DFT results

[HSE] tetragonal GaMn2Si (space group P4/mmm): total magnetic moment per atom = 2.08 Bohr magnetons per atom